Calculated properties

Compound & Symmetry & Case & Functional & Remark & Result \\
\hline
Bi2 Ge3 Te6 & R-3m, rhombohedral & holes & r2SCAN + spin-orbit coupling & The undoped crystal's own electrons and holes change the coefficient by 10 μV/K or more up to 10¹⁸ per cm³ at 300 K, up to 10²⁰ at 600 K and up to 10²⁰ at 900 K, and the second set's often at heavier doping and lower temperature too. Those values hang on the gap, and on giving electrons and holes the same relaxation time. r2SCAN usually makes a gap too narrow. HSE06 gives these bands a gap of 0.19 eV & Seebeck coefficient at 900 K (doping 1e+18 per cm³) 110 μV/K; Seebeck coefficient at 900 K (doping 1e+19 per cm³) 129 μV/K; Seebeck coefficient at 900 K (doping 1e+21 per cm³) 116 μV/K \\
Fe1 Rh1 V2 & P4/mmm, tetragonal & - & r2SCAN + spin-orbit coupling & - & orbital moments (spins along c, Fe) 0.035 μB; orbital moments (spins along a, Fe) 0.033 μB \\
tetragonal Ta$_{2}$B(211) deposited on trigonal SiO$_{2}$(01-11) & - & - & r2SCAN+rVV10 & this method failed a lab check: work of separation & work of separation 2.01 J/m² \\
Hf3 O12 Y4 & P-1, triclinic & point defect $\mathrm{O_{i}}$, at the allowed chemical potentials that minimize its formation energy & r2SCAN with HSE06 band edges & - & formation energy with Fermi level in mid gap -0.48 eV \\